{"compound": "Mo3N4Ta3", "space_group": "P4mm", "system": "+4.5% shear strain between [110] and [001]", "method": "SevenNet-l3i5 (machine-learned potential)", "strain-induced change in total energy [meV/atom]": 6.201, "σ_shear [GPa]": 4.123}
{"compound": "Cd2Hg2Te5Zn", "space_group": "R3m", "system": "-0.75% biaxial strain in the (0001) plane", "method": "DFT (PBEsol)", "strain-induced change in total energy [meV/atom]": 0.788, "average in-plane stress (σ_xx + σ_yy)/2 (tensile > 0) [GPa]": -0.527}